{"compound": "B-doped wurtzite GaN with B on 8.33% of cation sites", "system": "(0001) film at -1% biaxial strain, one quasi-random Ga44B4N48 cell, single domain", "method": "r2SCAN+rVV10", "remark": "not checked against measurements", "piezoelectric stress constant e33 [C/m2]": 0.43, "piezoelectric stress constant e31 [C/m2]": -0.49, "piezoelectric stress constant e15 [C/m2]": -0.33, "e31,eff of a substrate-clamped thin film [C/m2]": -0.60}
{"compound": "Gd-doped wurtzite Ga0.75Sc0.25N with Gd on 2.08% of cation sites", "system": "stress-free, one quasi-random Ga35Sc12GdN48 cell, single domain", "method": "r2SCAN+rVV10", "remark": "not checked against measurements", "piezoelectric stress constant e33 [C/m2]": 1.58, "piezoelectric stress constant e31 [C/m2]": -0.52, "piezoelectric stress constant e15 [C/m2]": -0.29, "e31,eff of a substrate-clamped thin film [C/m2]": -1.26}
{"compound": "wurtzite GaN alloyed with Mg and Mo at 12.5% and 4.17% of the cation sites, respectively", "system": "stress-free, one quasi-random Ga40Mg6Mo2N48 cell, single domain", "method": "r2SCAN meta-GGA", "remark": "not checked against measurements", "piezoelectric stress constant e33 [C/m2]": 0.90, "piezoelectric stress constant e31 [C/m2]": -0.39, "piezoelectric stress constant e15 [C/m2]": -0.23, "e31,eff of a substrate-clamped thin film [C/m2]": -0.65}
{"compound": "vacancy-compensated Zn-doped Pca2₁ Hf0.5Zr0.5O2, Zn on 3.12% of cation sites and vacancies on 1.56% of O sites", "system": "stress-free, one quasi-random Zr16Hf15ZnO63 cell, single domain, axis 1 the long one and 3 along the polarization as counted from fluorite", "method": "r2SCAN+rVV10", "remark": "not checked against measurements", "piezoelectric stress constant e33 [C/m2]": -1.39, "piezoelectric stress constant e31 [C/m2]": -1.53, "piezoelectric stress constant e32 [C/m2]": -1.67, "piezoelectric stress constant e15 [C/m2]": -0.21, "piezoelectric stress constant e24 [C/m2]": 0.65}
{"compound": "wurtzite AlN alloyed with Ca and Hf at 16.7% and 16.7% of the cation sites, respectively", "system": "(0001) film at +3% biaxial strain, one quasi-random Al32Ca8Hf8N48 cell, single domain", "method": "DFT-LDA", "remark": "not checked against measurements", "piezoelectric stress constant e33 [C/m2]": 2.95, "piezoelectric stress constant e31 [C/m2]": -0.56, "piezoelectric stress constant e15 [C/m2]": -0.14, "e31,eff of a substrate-clamped thin film [C/m2]": -2.78}
{"compound": "Y-doped wurtzite AlN with Y on 41.7% of cation sites", "system": "stress-free, one quasi-random Al28Y20N48 cell, single domain", "method": "DFT (PBEsol)", "remark": "not checked against measurements", "piezoelectric stress constant e33 [C/m2]": 2.42, "piezoelectric stress constant e31 [C/m2]": -0.79, "piezoelectric stress constant e15 [C/m2]": -0.40, "e31,eff of a substrate-clamped thin film [C/m2]": -2.41}
{"compound": "wurtzite Al0.67Sc0.33N with Y on 4.17% of the cation sites", "system": "stress-free, one quasi-random Al30Sc16Y2N48 cell, single domain", "method": "r2SCAN+rVV10", "remark": "not checked against measurements", "piezoelectric stress constant e33 [C/m2]": 2.62, "piezoelectric stress constant e31 [C/m2]": -0.76, "piezoelectric stress constant e15 [C/m2]": -0.25, "e31,eff of a substrate-clamped thin film [C/m2]": -2.54}
{"compound": "polar orthorhombic (Pca21) HfO2 with Ca on 6.25% of the cation sites and compensating vacancies on 3.12% of the O sites", "system": "(111) film at -2% biaxial strain, one quasi-random Hf30Ca2O62 cell, single domain, axis 1 the long one and 3 along the polarization as counted from fluorite", "method": "r2SCAN+rVV10", "remark": "not checked against measurements", "piezoelectric stress constant e33 [C/m2]": -1.61, "piezoelectric stress constant e31 [C/m2]": -0.86, "piezoelectric stress constant e32 [C/m2]": -1.59, "piezoelectric stress constant e15 [C/m2]": -0.15, "piezoelectric stress constant e24 [C/m2]": 0.55}
{"compound": "Gd-doped wurtzite AlN with Gd on 33.3% of cation sites", "system": "(0001) film at -2% biaxial strain, one quasi-random Al32Gd16N48 cell, single domain", "method": "DFT (PBEsol)", "remark": "not checked against measurements", "piezoelectric stress constant e33 [C/m2]": 1.39, "piezoelectric stress constant e31 [C/m2]": -0.84, "piezoelectric stress constant e15 [C/m2]": -0.66, "e31,eff of a substrate-clamped thin film [C/m2]": -1.53}
{"compound": "wurtzite Al0.67Sc0.33N alloyed with Zn and Ti at 4.17% and 4.17% of the cation sites, respectively", "system": "stress-free, one quasi-random Al28Sc16Ti2Zn2N48 cell, single domain", "method": "DFT-LDA", "remark": "not checked against measurements", "piezoelectric stress constant e33 [C/m2]": 3.13, "piezoelectric stress constant e31 [C/m2]": -0.80, "piezoelectric stress constant e15 [C/m2]": -0.24, "e31,eff of a substrate-clamped thin film [C/m2]": -3.48}
{"compound": "Pca2₁ HfO2 with Sc on 3.12% and Ta on 3.12% of the cation sites", "system": "stress-free, one quasi-random Hf30ScTaO64 cell, single domain, axis 1 the long one and 3 along the polarization as counted from fluorite", "method": "DFT (PBEsol)", "remark": "not checked against measurements", "piezoelectric stress constant e33 [C/m2]": -1.32, "piezoelectric stress constant e31 [C/m2]": -1.60, "piezoelectric stress constant e32 [C/m2]": -1.42, "piezoelectric stress constant e15 [C/m2]": -0.24, "piezoelectric stress constant e24 [C/m2]": 0.68}
{"compound": "Al0.83Sc0.17N (wurtzite), O content 12.5% of anion sites, compensating cation vacancies 4.17% of cation sites", "system": "stress-free, one quasi-random Al38Sc8N42O6 cell, single domain", "method": "r2SCAN+rVV10", "remark": "not checked against measurements", "piezoelectric stress constant e33 [C/m2]": 2.22, "piezoelectric stress constant e31 [C/m2]": -0.81, "piezoelectric stress constant e15 [C/m2]": -0.28, "e31,eff of a substrate-clamped thin film [C/m2]": -1.89}
{"compound": "polar orthorhombic (Pca21) ZrO2 with Y on 12.5% of the cation sites and compensating vacancies on 3.12% of the O sites", "system": "(001) film at +2% biaxial strain, one quasi-random Zr28Y4O62 cell, single domain, axis 1 the long one and 3 along the polarization as counted from fluorite", "method": "r2SCAN+rVV10", "remark": "not checked against measurements; a more distorted form of the stress-free polar phase is lower", "piezoelectric stress constant e33 [C/m2]": -1.71, "piezoelectric stress constant e31 [C/m2]": -1.79, "piezoelectric stress constant e32 [C/m2]": -1.51, "piezoelectric stress constant e15 [C/m2]": -0.26, "piezoelectric stress constant e24 [C/m2]": 0.57}
{"compound": "Sc-doped wurtzite GaN with Sc on 33.3% of cation sites", "system": "stress-free, one quasi-random Ga32Sc16N48 cell, single domain", "method": "r2SCAN+rVV10", "remark": "not checked against measurements", "piezoelectric stress constant e33 [C/m2]": 1.75, "piezoelectric stress constant e31 [C/m2]": -0.56, "piezoelectric stress constant e15 [C/m2]": -0.26, "e31,eff of a substrate-clamped thin film [C/m2]": -1.50}
{"compound": "polar orthorhombic (Pca21) HfO2 with Sr on 3.12% of the cation sites and compensating vacancies on 1.56% of the O sites", "system": "(111) film at +2% biaxial strain, one quasi-random Hf31SrO63 cell, single domain, axis 1 the long one and 3 along the polarization as counted from fluorite", "method": "r2SCAN meta-GGA", "remark": "not checked against measurements", "piezoelectric stress constant e33 [C/m2]": -1.47, "piezoelectric stress constant e31 [C/m2]": -2.97, "piezoelectric stress constant e32 [C/m2]": -1.84, "piezoelectric stress constant e15 [C/m2]": -0.60, "piezoelectric stress constant e24 [C/m2]": 0.44}
{"compound": "Ga-doped wurtzite Al0.75Sc0.25N with Ga on 8.33% of cation sites", "system": "(0001) film at -1% biaxial strain, one quasi-random Al32Sc12Ga4N48 cell, single domain", "method": "r2SCAN meta-GGA", "remark": "not checked against measurements", "piezoelectric stress constant e33 [C/m2]": 1.76, "piezoelectric stress constant e31 [C/m2]": -0.70, "piezoelectric stress constant e15 [C/m2]": -0.33, "e31,eff of a substrate-clamped thin film [C/m2]": -1.50}
{"compound": "vacancy-compensated Lu-doped Pca2₁ ZrO2, Lu on 6.25% of cation sites and vacancies on 1.56% of O sites", "system": "(001) film at +2% biaxial strain, one quasi-random Zr30Lu2O63 cell, single domain, axis 1 the long one and 3 along the polarization as counted from fluorite", "method": "r2SCAN+rVV10", "remark": "not checked against measurements", "piezoelectric stress constant e33 [C/m2]": -2.02, "piezoelectric stress constant e31 [C/m2]": -2.58, "piezoelectric stress constant e32 [C/m2]": -1.98, "piezoelectric stress constant e15 [C/m2]": -0.46, "piezoelectric stress constant e24 [C/m2]": 0.55}
{"compound": "polar orthorhombic (Pca21) Hf0.5Zr0.5O2 with Se on 3.12% of the anion sites", "system": "stress-free, one quasi-random Hf16Zr16O62Se2 cell, single domain, axis 1 the long one and 3 along the polarization as counted from fluorite", "method": "r2SCAN+rVV10", "remark": "not checked against measurements", "piezoelectric stress constant e33 [C/m2]": -1.67, "piezoelectric stress constant e31 [C/m2]": -1.34, "piezoelectric stress constant e32 [C/m2]": -1.95, "piezoelectric stress constant e15 [C/m2]": -0.25, "piezoelectric stress constant e24 [C/m2]": 0.55}
{"compound": "wurtzite Al0.75Sc0.25N with La on 16.7% of the cation sites", "system": "(0001) film at -3% biaxial strain, one quasi-random Al28Sc12La8N48 cell, single domain", "method": "r2SCAN meta-GGA", "remark": "not checked against measurements", "piezoelectric stress constant e33 [C/m2]": 1.14, "piezoelectric stress constant e31 [C/m2]": -0.79, "piezoelectric stress constant e15 [C/m2]": -0.82, "e31,eff of a substrate-clamped thin film [C/m2]": -1.28}
{"compound": "wurtzite AlN with Zn on 16.7% of the cation sites and Ge on 16.7% of the cation sites", "system": "stress-free, one quasi-random Al32Zn8Ge8N48 cell, single domain", "method": "DFT-LDA", "remark": "not checked against measurements", "piezoelectric stress constant e33 [C/m2]": 1.22, "piezoelectric stress constant e31 [C/m2]": -0.57, "piezoelectric stress constant e15 [C/m2]": -0.37, "e31,eff of a substrate-clamped thin film [C/m2]": -0.92}
{"compound": "polar orthorhombic (space group No. 29, Pca2_1) HfO2 containing V on 12.5% of cation sites and compensating cation-site vacancies on 3.12% of cation sites", "system": "stress-free, one quasi-random Hf27V4O64 cell, single domain, axis 1 the long one and 3 along the polarization as counted from fluorite", "method": "DFT-LDA", "remark": "not checked against measurements", "piezoelectric stress constant e33 [C/m2]": -1.70, "piezoelectric stress constant e31 [C/m2]": -2.15, "piezoelectric stress constant e32 [C/m2]": -1.66, "piezoelectric stress constant e15 [C/m2]": -0.37, "piezoelectric stress constant e24 [C/m2]": 0.76}
{"compound": "wurtzite Al0.67Sc0.33N with Lu on 12.5% of the cation sites", "system": "stress-free, one quasi-random Al26Sc16Lu6N48 cell, single domain", "method": "DFT (PBEsol)", "remark": "not checked against measurements", "piezoelectric stress constant e33 [C/m2]": 3.22, "piezoelectric stress constant e31 [C/m2]": -0.85, "piezoelectric stress constant e15 [C/m2]": -0.19, "e31,eff of a substrate-clamped thin film [C/m2]": -3.71}
{"compound": "Lu-doped wurtzite Ga0.75Sc0.25N with Lu on 8.33% of cation sites", "system": "stress-free, one quasi-random Ga32Sc12Lu4N48 cell, single domain", "method": "DFT (PBEsol)", "remark": "not checked against measurements", "piezoelectric stress constant e33 [C/m2]": 1.88, "piezoelectric stress constant e31 [C/m2]": -0.55, "piezoelectric stress constant e15 [C/m2]": -0.26, "e31,eff of a substrate-clamped thin film [C/m2]": -1.58}
{"compound": "polar orthorhombic (Pca21) ZrO2 with Sr on 6.25% of the cation sites and Mo on 6.25% of the cation sites", "system": "stress-free, one quasi-random Zr28Sr2Mo2O64 cell, single domain, axis 1 the long one and 3 along the polarization as counted from fluorite", "method": "DFT-LDA", "remark": "not checked against measurements; functionals disagree widely", "piezoelectric stress constant e33 [C/m2]": -2.34}
{"compound": "polar orthorhombic (Pca21) Hf0.5Zr0.5O2 with Ce on 6.25% of the cation sites", "system": "(001) film at 0% biaxial strain, one quasi-random Hf15Zr15Ce2O64 cell, single domain, axis 1 the long one and 3 along the polarization as counted from fluorite", "method": "r2SCAN meta-GGA", "remark": "not checked against measurements", "piezoelectric stress constant e33 [C/m2]": -1.43, "piezoelectric stress constant e31 [C/m2]": -1.84, "piezoelectric stress constant e32 [C/m2]": -1.66, "piezoelectric stress constant e15 [C/m2]": -0.26, "piezoelectric stress constant e24 [C/m2]": 0.67}
{"compound": "wurtzite AlN", "system": "(0001) film at -1% biaxial strain, single domain", "method": "DFT-LDA", "remark": "not checked against measurements", "piezoelectric stress constant e33 [C/m2]": 1.46, "piezoelectric stress constant e31 [C/m2]": -0.72, "piezoelectric stress constant e15 [C/m2]": -0.43, "e31,eff of a substrate-clamped thin film [C/m2]": -1.14}
{"compound": "Pca2₁ HfO2 with La on 6.25% and Ta on 6.25% of the cation sites", "system": "(001) film at +2% biaxial strain, one quasi-random Hf28La2Ta2O64 cell, single domain, axis 1 the long one and 3 along the polarization as counted from fluorite", "method": "DFT (PBEsol)", "remark": "not checked against measurements", "piezoelectric stress constant e33 [C/m2]": -2.24, "piezoelectric stress constant e31 [C/m2]": -3.51, "piezoelectric stress constant e32 [C/m2]": -2.01, "piezoelectric stress constant e15 [C/m2]": -0.65, "piezoelectric stress constant e24 [C/m2]": 0.40}
{"compound": "wurtzite ZnO with Li on 25% of the cation sites and Al on 25% of the cation sites", "system": "stress-free, one quasi-random Zn24Li12Al12O48 cell, single domain", "method": "DFT-LDA", "remark": "not checked against measurements", "piezoelectric stress constant e33 [C/m2]": 1.38, "piezoelectric stress constant e31 [C/m2]": -0.57, "piezoelectric stress constant e15 [C/m2]": -0.53, "e31,eff of a substrate-clamped thin film [C/m2]": -1.21}
{"compound": "wurtzite AlN with Sc on 16.7% of the cation sites", "system": "(0001) film at +3% biaxial strain, one quasi-random Al40Sc8N48 cell, single domain", "method": "DFT (PBEsol)", "remark": "not checked against measurements", "piezoelectric stress constant e33 [C/m2]": 3.09, "piezoelectric stress constant e31 [C/m2]": -0.63, "piezoelectric stress constant e15 [C/m2]": -0.11, "e31,eff of a substrate-clamped thin film [C/m2]": -2.72}
{"compound": "In-doped wurtzite GaN with In on 25% of cation sites", "system": "stress-free, one quasi-random Ga36In12N48 cell, single domain", "method": "DFT (PBEsol)", "remark": "not checked against measurements", "piezoelectric stress constant e33 [C/m2]": 0.89, "piezoelectric stress constant e31 [C/m2]": -0.48, "piezoelectric stress constant e15 [C/m2]": -0.33, "e31,eff of a substrate-clamped thin film [C/m2]": -0.74}
{"compound": "polar o-HfO2 with 12.5% of the cations replaced by Ti", "system": "(111) film at -2% biaxial strain, one quasi-random Hf28Ti4O64 cell, single domain, axis 1 the long one and 3 along the polarization as counted from fluorite", "method": "DFT-LDA", "remark": "not checked against measurements", "piezoelectric stress constant e33 [C/m2]": -1.85, "piezoelectric stress constant e31 [C/m2]": -1.23, "piezoelectric stress constant e32 [C/m2]": -1.62, "piezoelectric stress constant e15 [C/m2]": -0.18, "piezoelectric stress constant e24 [C/m2]": 0.86}
{"compound": "wurtzite AlN alloyed with Ca and Ti at 8.33% and 8.33% of the cation sites, respectively", "system": "(0001) film at -2% biaxial strain, one quasi-random Al40Ca4Ti4N48 cell, single domain", "method": "DFT (PBEsol)", "remark": "not checked against measurements", "piezoelectric stress constant e33 [C/m2]": 1.33, "piezoelectric stress constant e31 [C/m2]": -0.66, "piezoelectric stress constant e15 [C/m2]": -0.49, "e31,eff of a substrate-clamped thin film [C/m2]": -1.16}